G0W0@ωB97X-D3(BJ)//ωB97X-D3(BJ) predicts that gaseous S(NEt2)2 (name: bis(diethylamido)sulfur) has an electron binding energy of occupied level 7, numbered downward from the highest with degenerate levels taken together of 12.4 eV, an electron binding energy of occupied level 8, numbered downward from the highest with degenerate levels taken together of 13.1 eV, an electron binding energy of occupied level 9, numbered downward from the highest with degenerate levels taken together of 13.3 eV, an electron binding energy of occupied level 10, numbered downward from the highest with degenerate levels taken together of 14.1 eV, an electron binding energy of occupied level 11, numbered downward from the highest with degenerate levels taken together of 14.3 eV and an electron binding energy of occupied level 12, numbered downward from the highest with degenerate levels taken together of 14.8 eV. optB86b-vdW on r²SCAN geometries gives a substitutional Mg impurity at the Ru site in Al3Ru2 in I4/mmm (rich limits set by the pure elements or spontaneous vacancies, ignoring other compounds) (remark: not checked against measurements) a defect formation energy of dissolved Mg, Ru-rich chemical potentials, bulk Mg reference of 1.93 eV and a defect formation energy of dissolved Mg, Al-rich chemical potentials, bulk Mg reference of 0.26 eV. RPBE//r²SCAN+rVV10 gives the reaction N-Zr(C5H5)(NMe2)2* + NH3 + NH3 → N-Zr(C5H5)(NH2)(NMe2)* + HNMe2 + NH3 (co-reactant's ligand exchange; following N-H* + ZrCp(NMe2)3 → N-Zr(C5H5)(NMe2)2* + HNMe2; the grafted Zr is bonded to one NH of the surface) on β-Si3N4(0001) with 6.0 NH2 and 6.0 NH per nm² (1.50 nm² cell) (remark: not checked against measurements) an E_coads of both molecules prior to reaction, negative for binding of 0.30 eV, a ΔE_rxn (separated reactants → separated products) of -0.21 eV, a ΔE_rxn (separated reactants → separated products, best site found) of -0.50 eV, an energy change on going from infinitely separated reactants to surface-bound products, before any desorb of 0.51 eV and a desorption energy of both products into the gas phase of -0.72 eV. r²SCAN+rVV10//rev-vdW-DF2 gives conversion of the ring species cyclo[C(CH2CH2)CHCHCHCH]* to cyclo[C(CH2CH)CHCHCHCH]* with release of H* onto Ir(100) (remark: the same calculation in rev-vdW-DF2 missed its lab check) a barrier height from the adsorbed reactant to the transition state of 0.08 eV. HSE06+D3(BJ)//r²SCAN+rVV10 predicts that a 6-atom Re cluster on monolayer 1T-PtSe2 (lowest form found, unreacted with the surface) (remark: the same calculation in r2SCAN+rVV10 missed its lab check; rests on an intact structure that is metastable against reacting with the surface) has an E_b = [n E_adatom/slab − E_cluster/slab − (n − 1) E_slab]/n of 2.90 eV and a per-atom atomization energy of the supported cluster, to free atoms and the bare surface of 4.70 eV. DFT-r2SCAN predicts that an In atom (bonded to 5 O; 2.40 Å from the defect) at an O vacancy (charge +2; the missing O was bonded to 2 In, 1 Ga and 1 Zn; nearest metals In at 2.0 Å, Zn at 2.0 Å, In at 2.4 Å, Ga at 2.6 Å and Ga at 3.6 Å) in a-InGaZnO (In:Ga:Zn = 2:3:1) (remark: not checked against measurements; a learned potential made the glass; without the cell's charged background, about 0.2 eV higher per unit of positive charge; with the core hole its sign may differ) has an In 1s XPS binding energy shift (initial-state approximation) referenced to the mean of all In sites in the defect-free film of 0.08 eV and a ΔE_B(In 1s, initial state) with respect to the same site in the defect-free cell of 0.01 eV. PBE0-D3(BJ)//ωB97X-D3(BJ) gives the gas-phase ligand exchange Co(Me-amd)2 + Zn(C2H5)2 → Co(Me-amd)(C2H5) + Zn(Me-amd)(C2H5) (Me-amd: N,N'-dimethylacetamidinate) (remark: not checked against measurements; a ground state's spin is unsure) a 298 K reaction enthalpy of 58.6 kJ/mol. binary-encounter-Bethe (BEB) theory on G0W0 levels//ωB97X-D3(BJ) predicts that gaseous AsO2H (name: hydridodioxoarsenic) (remark: not checked against measurements) has a total electron-impact ionization cross section at 12 eV of 0.000814 Å², a total electron-impact ionization cross section at 15 eV of 0.578 Å², a total electron-impact ionization cross section at 20 eV of 1.98 Å², a total electron-impact ionization cross section at 30 eV of 4.10 Å², a total electron-impact ionization cross section at 50 eV of 6.08 Å² and a total electron-impact ionization cross section at 70 eV of 6.66 Å². DD-PBE0 on HSE06 geometries gives Cl on C's site next to Sc on Si's site in 4H-SiC in P63mc (4H polytype, charge +1, spin 1/2, on the quasi-cubic site of C and the quasi-cubic site of Si, about Cs symmetry, nucleus: Si with 4 C at 1.89 to 1.90 Å and 1 Si at 2.61 Å, 2.61 Å from the atom with the most spin, mean of 2 alike) a Voronoi spin population of the atom of 0.061 electrons. HSE06-D3(BJ)//r²SCAN+rVV10 gives the reaction SiH4 → SiH3* + H* (dissociative adsorption) on bare monoclinic HfO2(-111) (1.31 nm² cell) a computed E_gap (thin slab, incl. surface states, before reaction) of 5.62 eV, a slab HOMO energy vs. vacuum before reaction of -7.55 eV, a vacuum-aligned lowest empty level of the slab before the surface reaction of -1.94 eV, a computed E_LUMO − E_HOMO of the thin slab in the TS configuration (surface states counted) of 4.59 eV and a computed post-reaction bandgap of the thin slab with surface states included and the products still adsorbed of 4.41 eV. DFT-r2SCAN predicts that Ar_i at the undissociated 60° dislocation core in silicon in Fd-3m (Burgers vector 1/2⟨110⟩, line along ⟨110⟩, glide plane (111), core structure: glide set, with a 5/7 ring and its core atoms paired along the line, one defect per 15.4 Å of line) has a nearest-neighbour distance of Ar in the bulk, charge state 0 of 2.55 angstrom, a Löwdin partial charge of Ar in the bulk for the 0 charge state of 0.30 e and a relaxation volume in the bulk, charge state 0 of 25.0 Å^3. PBE0-D3(BJ) on r²SCAN+rVV10 geometries predicts that one Ar atom in amorphous-phase Zr2Al2O7 (remark: not checked against measurements; a learned potential made the glass; in some cells a lower path may be missing, or one of the path's saddles is unconfirmed, so the barrier may be too low) has a median permeation activation energy E_P (5 cells, maximum along the most favorable pathway through the glass, measured from the free gas) of 5.40 eV and an energy barrier for diffusion along the easiest path through the glass (highest point minus lowest-energy site, median of 5 supercells) of 4.02 eV. r²SCAN+rVV10 predicts that the reaction 1/2 F2(g) → F(surface) on initially bare HfN(100), after adsorbing 14.7 F per nm² (0.81 nm² cell) (remark: not checked against measurements; a rebuilt layer, which a real surface needn't reach; r2SCAN+rVV10's magnetism here may be an artefact) has a mean energy change of the reaction on going from zero to this coverage of -5.05 eV and a mean ΔE_rxn from 9.8 nm⁻² up to this coverage of -4.59 eV. PBEsol on rescaled r²SCAN geometries gives an unsupported Ø 0.83 nm nanowire with [100] axial orientation, made of zirconium disilicide in Cmcm (12 atoms per repeat, as Zr4Si8, 300 K, current along the wire) (remark: not checked against measurements; partly reconstructed from the ideal cut) a ballistic conductance at -0.2 eV relative to the Fermi level of 1.87 G₀, a ballistic conductance at -0.1 eV relative to the Fermi level of 2.05 G₀, a ballistic conductance at +0.1 eV relative to the Fermi level of 2.25 G₀ and a ballistic conductance at +0.2 eV relative to the Fermi level of 3.17 G₀. B3LYP-D4/C-PCM gives the second transition state in the aqueous cleavage of the Si-O bond of Si(CH3)(OH)2-OSiH3 (a cluster model of a low-k organosilicate) by water (6 further explicit waters, in pure water, associative path; at this point: Si-O breaks) a silicon–oxygen separation along the bond to the leaving group of 2.277 angstrom and an absolute value of the imaginary frequency of 172 1/cm. ωB97M-V/C-PCM//B3LYP-D4 predicts that the conversion of SiF2(OH)(CH3) and S(O)2(OH)(OOH) to SiF2(OH)(OCH3) and H2SO4 in an aqueous medium (undissociated molecules at 1 mol/L in pure water, no explicit solvent) (remark: checked against only a few measurements) has a change in Gibbs energy on reaction at 25 °C of -338.8 kJ/mol. DFT-r2SCAN predicts that Mn_Ga at an a-type edge threading dislocation in gallium nitride in P63mc (Burgers vector 1/3⟨11-20⟩, line along [0001], glide plane (1-100), core structure: 8 ring, one defect per 10.4 Å of line) (remark: this method missed its lab check in Si; the clean core has a lower form, which was corrected for) has a defect–dislocation binding energy at E_F = E_V + 0.5 eV, positive for attraction of 1.83 eV and a defect–dislocation binding energy at E_F = E_V + 2.03 eV, positive for attraction of 1.36 eV. DFT-r2SCAN predicts that Zr dopant at the fcc-Cu Σ27[1-10](115) STGB (substituting on the most open Cu site, one solute atom per 1.00 nm²) (remark: this method missed its lab check) has a dopant or impurity segregation energy, bulk Cu substitutional site as zero (negative if trapped) of -0.92 eV. DFT-HSE06 gives an interstitial P atom in h-boron nitride (remark: a lower state may be missing; the host's gap may be too narrow; this method missed its lab check) a (−3/−1) defect level above the top of the valence band of 4.44 eV and a (−3/−1) defect level below the bottom of the conduction band of 1.07 eV. r²SCAN+rVV10 gives the reaction Si-C + HBr → Si-Br + H-C of one molecule with one Si-C bond in Si32C16O48H32 supercell representing OSG (SiCOH) with one CH2 bridge per three oxygen bridges (at one 1.87 Å bond picked for a low transition state, with the attacked Si bonded to 2 O and 2 C, and the leaving C to 2 H and 2 Si at angles of 108°, 108° and 120° to the bond) (remark: the glass is a bond-switching model; rough, as the saddle's unstable mode wasn't resolved) a ZPE(TS) − ZPE(free gas) − ZPE(empty glass) of 0.10 eV. DFT-HSE06 predicts that a near-interface V_Si for HfO2/SiO2 on Si0.75Ge0.25(001) with the in-plane lattice constant of Si (4.5 Å into the Si0.75Ge0.25 from interface 4, the lower (001) face of Si0.75Ge0.25 against SiO2, at a site bonded to 1 Ge + 3 Si) (remark: one site in one model) has a net magnetic moment (spin only) in charge state +1 of 1 μ_B, a shortest interatomic distance across the vacant site, Si-Ge, for charge state q = +1 of 3.61 angstrom and a highest Hirshfeld atomic spin density, on Si, q = +1 of 0.48 μ_B. r²SCAN+rVV10 gives the etch step (*Ge)2(*GeH)Ge(OH) + H2O(g) → (*Ge)2Ge(OH)2 + *GeH2 (H2O breaking the Ge-Ge dimer bond) on (100) face of germanium in the 2×1 reconstruction, with each dimer passivated by one OH and one H and OH confined to one side of the row (at the Ge that starts bonded to O at 1.80, Ge at 2.44, Ge at 2.45 and Ge at 2.51 Å, whose 2.51 Å bond breaks, 1.28 nm² cell) a Ge–O distance of the newly created bond at the product geometry of 1.79 angstrom and a Ge–H distance of the newly created bond at the product geometry of 1.53 angstrom. r²SCAN + transition-state theory gives interstitial N2 in an amorphous In–Ga–Zn oxide with atomic ratio In:Ga:Zn = 4:1:1 (mean over sites beside voids) (remark: a learned potential made the glass; not checked against measurements; a lower hop is often missed; one hop doesn't show how mobile it is) a log10 of the lowest-barrier hop rate per second for N2 migration, charge 0, at 100 °C of -13.3, a log10 of the lowest-barrier hop rate per second for N2 migration, charge 0, at 250 °C of -5.9 and a log10 of the lowest-barrier hop rate per second for N2 migration, charge 0, at 400 °C of -1.8. B3LYP-D4/C-PCM gives the aqueous cleavage of the Ge-O bond of GeH2(GeH3)-OH (a cluster model of germanium) by acid hydrolysis with H3O⁺ (3 further explicit waters, etchant at 1 mol/L, associative path) (remark: this method missed its lab check; rough, as its top isn't a saddle) a Gibbs energy change at 25 °C on going from the structure at the foot of the ωB97M-V barrier to the one at its top of 26.6 kJ/mol. PBEsol on rescaled r²SCAN geometries gives an interstitial Cl atom in tantalum hemicarbide in P-3m1 (another low site, Cl takes a site of C and pushes that atom out, Cl next to 6 Ta, host C displaced off the lattice sites, 0.01 Å from the nearest ideal C site) (remark: not checked against measurements; the lowest interstitial has a host atom off its site, which may take a high barrier to reach) a site energy relative to the r2SCAN minimum, Cl surrounded by 6 Ta with displaced host C, ZPE-uncorrected of -0.11 eV. rev-vdW-DF2 predicts that the reaction Si3H8* → SiH3SiHSiH3* + H* on Si-terminated C54-TiSi2(111) precovered with 3.9 (Cp) per nm² (1.82 nm² cell) (remark: this method missed its lab check on clean surfaces' barriers; the layer has a lower arrangement that the search missed; the surface itself rearranges; the layer rearranges into a higher form than its reference, and a lower one may exist; the barrier may be too low, as DFT didn't follow the whole path) has an E_TS relative to the gas-phase reactant of 1.63 eV. DFT-PBEsol predicts that antimony atoms randomly occupying aluminum lattice sites in ruthenium aluminide in Pm-3m (25.0 per 100 lattice sites, or 50% of the Al sites) has a mass density of 9.79 g cm⁻³ and a (V − V_perfect)/V_perfect at equal number of lattice sites (uncertainty ≥ 0.5 pp) of 12.8 %. r²SCAN-D4//ωB97X-D3(BJ) gives the product complex of the gas-phase Cl/acac exchange between Co(acac)2 and SiCl4, giving Co(acac)Cl + SiCl3OC(CH3)(CHC(CH3)(O)) (quartet; acac: acetylacetonate) (remark: not checked against measurements) a H − H(separated reactants) at 298 K of -29.2 kJ/mol. r²SCAN + Kubo-Greenwood on PBEsol geometries gives molybdenum atoms randomly occupying zirconium lattice sites in zirconium nitride in Fm-3m (12.0 per 100 lattice sites, or 24% of the Zr sites, atoms at rest, averaged over directions) a ρ_res of 256 micro-ohm cm and a ratio of residual resistivity ρ_0 to defect content of 21 μΩ cm per % of sites. harmonic transition-state theory on rev-vdW-DF2 predicts that the reaction CH3OH* → CH3O* + H* on Ru(0001) precovered with 2.0 CH2CHCHCH2 per nm² (1.02 nm² cell) (remark: this method missed its lab check on clean surfaces' barriers) has a log10(k_f/s⁻¹) at 200 °C of 9.2, a log10(k_f/s⁻¹) at 300 °C of 9.8, a log10(k_f/s⁻¹) at 400 °C of 10.3 and a log10 of the reverse reaction rate per site in s⁻¹ at unit coverages and 300 °C of 3.9. DFT-r2SCAN predicts that a free-standing 1.06 nm diameter [010] nanowire of RhSi in Pnma (20 atoms per repeat, as Rh10Si10) (remark: magnetic here, unlike the bulk, perhaps spuriously; functionals differ widely on its moments; another spin state competes; another spin state is nearly tied, and may conduct very differently) has a maximum magnetic moment per atomic site of 0.13 μ_B, a min. on-site moment μ_min (negative if antiparallel to μ_max) of -0.12 μ_B and a net magnetic moment per 20-atom cell (sum of atomic moments) of 0.20 μ_B. LAK on r²SCAN geometries gives an O atom (of a hydroxyl; neighbours Zn at 2.08 Å (which has 4 O), Zn at 2.21 Å (3 O), Zn at 2.24 Å (5 O); H at 0.969 Å; 0.97 Å from the defect) at interstitial H (charge -1; as a hydroxyl; nearest metals Zn at 2.3 Å, Zn at 2.4 Å, Zn at 2.6 Å, Zn at 2.7 Å and Ga at 3.0 Å) in a-Ga-Zn-O (cation ratio Ga:Zn = 1:2) (remark: such values missed their lab check; a learned potential made the glass; metals trap two of the electrons, and in HSE06 such forms are almost never as stable as charge +1; includes a lasting rearrangement of the glass) a nuclear quadrupole coupling constant C_Q of ¹⁷O of -6.93 MHz and a quadrupolar asymmetry parameter η_Q of 0.18.